* bare Cu(111), inhibitor layer of isopropanol (bound by iPrOH → C3H7O* + ½ H2), 1.48 nm² cell, 0.7 molecules per nm²: r2SCAN+rVV10 fraction of the surface covered by the molecules' van der Waals spheres 0.16, diameter of the widest opening 9.2 Å, mean height of the molecules' top atoms above the surface 4.3 Å
* clean TiN(100) surface, inhibitor layer of CF3C2H4SH (bound by CF3C2H4SH → C3H4SF3* + ½ H2), 1.78 nm² cell, 0.6 molecules per nm²: r2SCAN+rVV10 fraction of the surface covered by the molecules' van der Waals spheres 0.18, diameter of the widest opening 11.9 Å, mean height of the molecules' top atoms above the surface 4.7 Å
* GaN(0001) with three OH and one H<sub>2</sub>O per four surface Ga atoms, inhibitor layer of butanethiol (bound by BuSH + OH* → C4H9S* + H2O), 1.05 nm² cell, 1.0 molecules per nm²: r2SCAN+rVV10 (remark: the slab has a lower form; this layer may not form) fraction of the surface covered by the molecules' van der Waals spheres 0.26, diameter of the widest opening 6.6 Å, mean height of the molecules' top atoms above the surface 4.5 Å
* clean (111) face of CoSi<sub>2</sub> exposing a Si-Co-Si triple layer, inhibitor layer of aniline (bound by aniline → C6H6N* + H*), 1.10 nm² cell, 0.9 molecules per nm²: r2SCAN+rVV10 fraction of the surface covered by the molecules' van der Waals spheres 0.32, diameter of the widest opening 5.8 Å, mean height of the molecules' top atoms above the surface 5.0 Å
* bare W(110), inhibitor layer of 1,2-ethanedithiol (bound by ethanedithiol → C2H5S2* + ½ H2), 1.48 nm² cell, 0.7 molecules per nm²: r2SCAN+rVV10 fraction of the surface covered by the molecules' van der Waals spheres 0.19, diameter of the widest opening 9.1 Å, mean height of the molecules' top atoms above the surface 4.3 Å
* a-HfO<sub>2</sub> (6.7 OH/nm²), inhibitor layer of CF3C2H4SH (bound by CF3C2H4SH + OH* → C3H4SF3* + H2O), 1.19 nm² cell, 0.8 molecules per nm²: r2SCAN+rVV10 (remark: one patch of a glass that a learned potential made) fraction of the surface covered by the molecules' van der Waals spheres 0.27, diameter of the widest opening 8.2 Å, mean height of the molecules' top atoms above the surface 1.9 Å
* bare Mo(110) surface, inhibitor layer of iodoethane (bound by EtI → C2H5* + I*), 1.54 nm² cell, 0.7 molecules per nm²: r2SCAN+rVV10 fraction of the surface covered by the molecules' van der Waals spheres 0.20, diameter of the widest opening 9.3 Å, mean height of the molecules' top atoms above the surface 3.2 Å